First-principles data

Formula  Space group  System  Functional  Result
trigonal Pb2SnTeSe2  P-3m1, No. 164  -  HSE  computed least direct gap 0.48 eV
tetragonal BaTe3 (barium tritelluride)  P-421m, No. 113  -  PBEsol, harmonic  lowest optical phonon at Γ (negative if imaginary) by PBEsol 23 cm⁻¹; highest phonon at Γ without the LO shift by PBEsol 149 cm⁻¹; lowest phonon among the waves that double the cell (negative if imaginary) by PBEsol 24 cm⁻¹; most imaginary phonon (negative, or 0 if there is none) by PBEsol 0 cm⁻¹; top of the phonon spectrum by PBEsol 151 cm⁻¹; mean phonon frequency by PBEsol 84 cm⁻¹
orthorhombic CaZnNBr  Cmcm, No. 63  temperature: 300  Boltzmann equation in r2SCAN  mean lattice thermal conductivity at 300 K by the Boltzmann equation in r2SCAN 6.88 W/(m K)
monoclinic YInSiO5  C2/c, No. 15  -  r²SCAN  computed band gap 3.63 eV